Simulation summary

| formula | symmetry | case | theory | remark | result |
|---|---|---|---|---|---|
| Cu3Al | Pmmn | Cu on Al's site paired with one Al vacancy, with the a axis shorter than b | RPBE | the same calculation in r2SCAN missed its lab check on diffusion in compounds; its lowest form is Cu vacancy plus 2 × Cu on Al's site | b-direction migration barrier Em (reference: lowest metastable intermediate on the path) 0.72 eV; saddle-point energy relative to the unreconstructed defect, along b 0.70 eV |
| Hf adatom on HfSi2(001) (C49 structure, Hf/Si termination) | - | bulk-truncated surface | r²SCAN | this method missed its lab check on pure metals' adatoms; its lowest form is Hf on Si's site plus Si adatom; a lower path may exist; uses lower magnetic states in which it wasn't relaxed; this ideal face wouldn't be stable in equilibrium | Em across [100] (from the lowest metastable state on the path) 3.07 eV; transition-state energy relative to the unreconstructed defect for migration perpendicular to [100] 3.22 eV |
| Ru2 Si1 | #62 | ruthenium-on-silicon-site plus silicon monovacancy pair | r²SCAN | this method missed its lab check on diffusion in compounds; its lowest form is Ru vacancy plus 2 × Ru on Si's site; a lower path may exist | b-direction migration barrier Em (reference: lowest metastable intermediate on the path) 3.19 eV; saddle-point energy relative to the unreconstructed defect, along b 3.08 eV; Em along c 3.78 eV; Ea of diffusion along [001], formation energy included, stoichiometric material at 300 °C 6.92 eV; migration barrier along the c axis relative to the lowest metastable state on the path 3.49 eV; activated-state energy for defect transport in the c direction, measured from the unreconstructed structure 3.17 eV |
| Al atom adsorbed on Al–Li-terminated L12-Al3Li(110) | - | most stable rearrangement of the surface atoms found with 1×1 periodicity | RPBE | the same calculation in r2SCAN missed its lab check on pure metals' adatoms; its lowest form is Al on Li's site plus Li adatom; this form of the face wouldn't be stable in equilibrium | Em across [001] (from the lowest metastable state on the path) 0.34 eV |
| Al5W | P6322 | Al on W's site paired with one W vacancy | r²SCAN | this method missed its lab check on diffusion in compounds; its lowest form is Al vacancy plus 2 × Al on W's site; uses lower magnetic states in which it wasn't relaxed | migration barrier along the c axis relative to the lowest metastable state on the path 4.52 eV |
| nickel monosilicide | #62 | nickel-on-silicon-site plus silicon monovacancy pair | RPBE | the same calculation in r2SCAN missed its lab check on diffusion in compounds; its lowest form is Ni vacancy plus 2 × Ni on Si's site; a lower path may exist | migration barrier along the c axis relative to the lowest metastable state on the path 1.34 eV; activated-state energy for defect transport in the c direction, measured from the unreconstructed structure 1.41 eV |